DFT results

Compound & Case & Theory & Wiberg bond order from Nb to F & Wiberg bond order from Nb to oxo & Lowest Wiberg bond order from Nb to hydroxide & Highest Wiberg bond order from Nb to hydroxide & Wiberg bond order from Nb to water \\
\hline
[NbOF(OH)₃(H₂O)]- in aqueous media & geometry: distorted octahedral, multiplicity: 1 & ωB97M-V/SMD//B3LYP-D4 with no outer waters & 0.54 & 1.71 & 0.66 & 0.76 & 0.14 \\